Formula, Space group, Case, Theory, Remark, Result
adsorbed Sb cluster of size n = 2 on an isolated MoS2 monolayer with a 1/16 fraction of S vacancies in its top S plane, -, "most stable structure located, not reacted with the substrate", PBEsol, the same calculation in r2SCAN+rVV10 missed its lab check; the flat form isn't level, binding energy per atom against free atoms (positive if bound) 2.73 eV
N DB (backed by 2 Si) near the Si(001)/nitrided SiO2 interface, -, distance from interface 2 into the amorphous SiO2: 2.0 Å, HISS, one site in one model; the same calculation in HSE06 missed its lab check, transition level above valence band of Si (0/-1) 0.05 eV
second transition state in the aqueous cleavage of the Ge-Ge bond of Ge(GeH3)(SiH3)(OH)-GeH3 (a cluster model of SiGe) by F⁻, -, "3 further explicit waters, etchant at 1 mol/L, direct path with no adduct; at this point: H transfer", B3LYP-D4/C-PCM, -, Ge-Ge distance (bond to the leaving group) 4.121 Å; magnitude of the imaginary frequency 1394 cm-1
the gas-phase reaction ZnMe(OEt) → ZnHMe + MeCHO, -, -, transition-state theory on CCSD(T)//PBE0-D3(BJ), not checked against measurements, log10 of the high-pressure rate constant in s⁻¹ (200 °C) -3.0; log10 of the high-pressure rate constant in s⁻¹ (300 °C) -0.1; log10 of the high-pressure rate constant in s⁻¹ (400 °C) 1.9
"hydroxylated monoclinic HfO2(-111), OH_t = 2.3 nm⁻² and OH_br = 2.3 nm⁻² (t = terminal, br = bridging)", -, "etch step *Hf + *OH + HBr(g) → *Hf-Br + H2O(g) (HBr turning OH into H2O), periodic surface cell, 1.31 nm² in area", r²SCAN+rVV10, -, zero-point correction to the adsorption energy before reaction 0.05 eV; zero-point correction to the reaction energy (from the separated reactants to the separated products) 0.05 eV
one Ag atom on free-standing monolayer 1H-MoS2 with O in place of both S atoms of one column, -, at the transition state for passing through, r²SCAN+rVV10, -, distance from the sheet's mid-plane 0.00 Å; Bader charge of Ag 0.13 e; Hirshfeld moment of Ag 0.05 μB; net spin moment 1 μB; shortest Ag-S distance 2.35 Å; shortest Ag-Mo distance 2.43 Å
nickel monoaluminide, "Pm-3m, #221", "P interstitial migration, P adjacent to 6 Ni and 3 Al at the highest saddle of the three-dimensional diffusion path, with host Al shifted out of lattice positions", r²SCAN, -, Bader charge of P -1.48 e; Bader volume of P 16.3 Å³
Mg + Xe system (two neutral atoms in free space), -, "energy: CM frame, scattering: classical, potential: repulsive part, state: lowest found", scalar-relativistic MP2, not checked against measurements, momentum-transfer cross section (at 100 eV) 4.23 Å²; momentum-transfer cross section (at 300 eV) 2.38 Å²; momentum-transfer cross section (at 1000 eV) 1.19 Å²; momentum-transfer cross section (at 3000 eV) 0.556 Å²
low quartz (silicon(IV) oxide), -, "complex of a H interstitial defect and Al at the Si position, charge +1, spin 1/2, about C1 symmetry, nucleus: O with 1 Si at 1.67 Å and 1 Al at 1.76 Å, with the most spin", DD-PBE0 on HSE06 geometries, "HSE06, which gave the structure, may spread the hole too far", isotropic ¹⁷O hyperfine coupling a -58.3 MHz; axial ¹⁷O hyperfine coupling b (A∥ = a + 2b) -120 MHz; quadrupole coupling eQVzz/h of ¹⁷O -13.1 MHz; net spin on the atom (in its Voronoi cell) 0.776 electrons
bare (110)-oriented molybdenum surface, -, "ordered monolayer of the sulfonic acid C12H26O3S (R-SO3H → RSO3* + ½ H2, R = dodecyl), packing density 4.09 molecules/nm², 2 per supercell", rev-vdW-DF2, this kind of calculation missed its lab check; such tilts were far too large, mean tilt of the tails from the surface normal 43.5 degrees
a-In–Ga–Zn–O with cation ratio In:Ga:Zn = 4:2:3, -, "O atom (neighbours Zn at 2.02 Å (which has 5 O), Zn at 2.04 Å (4 O), In at 2.17 Å (6 O), In at 2.21 Å (5 O)), defect-free, melt-quenched sample 3, broadened by 1 eV, energy scale aligned to the experimental peak of ZnO", LAK with a full core hole on r²SCAN geometries, not checked against measurements; a learned potential made the glass, peak cross-section of the O K-edge absorption (1st of 4 peaks) 1.22 Mb; peak cross-section of the O K-edge absorption (2nd of 4 peaks) 0.68 Mb; peak cross-section of the O K-edge absorption (3rd of 4 peaks) 0.57 Mb; peak cross-section of the O K-edge absorption (4th of 4 peaks) 0.56 Mb
the reaction CH2N* → CH2* + N* on Si-terminated IrSi(011) (axes b < a < c), -, -, harmonic transition-state theory on rev-vdW-DF2, this method missed its lab check on barriers, "log10 of the forward rate constant in s⁻¹ (200 °C) -7.7; log10 of the forward rate constant in s⁻¹ (300 °C) -4.4; log10 of the forward rate constant in s⁻¹ (400 °C) -2.0; log10 of the backward rate constant in s⁻¹ (300 °C, per site at unit coverages) 3.5"